Simulation summary

With PBEsol, we obtain for manganese replacing copper (Mn$_{\mathrm{Cu}}$) in Sr$_{2}$Cu$_{2}$CoO$_{2}$Se$_{2}$ in I4/mmm (1 in 8) a density of states within about 0.4 eV of the Fermi energy of 0.350 states/eV per atom, a degree of spin polarisation around E$_{F}$ of -70.31 %, a total magnetization of the cell of 12.82 μB and a largest on-site spin moment of 3.849 μB.